Calculated properties

Crystal  Space group  System  Method  Work function φ [eV]
TaVRe2  Fm-3m  (331) surface  r2SCAN meta-GGA  4.5
(001)-oriented Al₄AuSr surface  Cmcm, orthorhombic  -  r2SCAN meta-GGA  4.0
(110)-oriented half-Heusler BiHfRh surface  -  -  r²SCAN+rVV10  4.0
(101)-oriented Ba₆Bi₃F₈Sr surface  P4/mmm, tetragonal  -  r²SCAN+rVV10  2.1
Ba2MgNbO6  Fm-3m  (211) surface  r2SCAN meta-GGA  5.8
(0001)-oriented GePd₂Sr surface  R-3m, rhombohedral  -  r2SCAN meta-GGA  2.0
(11-20)-oriented Li₂RuSi₃ surface  P6₃/mmc, hexagonal  -  r2SCAN meta-GGA  4.1
TaAs₂ (tantalum diarsenide)  C2/m, monoclinic  (20-1) slab  r²SCAN+rVV10  5.2